At the GGA-PBEsol level, tetragonal Ca1 O6 Sr1 Ti2 in No. 121 shows a lattice constant a of 5.400 Å, a lattice constant c of 7.797 Å, a density of 4.666 g/cm³, a mean distance to the nearest neighbour of 2.054 Å, a shortest distance from O to its first shell of neighbours of 1.946 Å and a longest distance from O to its first shell of neighbours of 1.949 Å.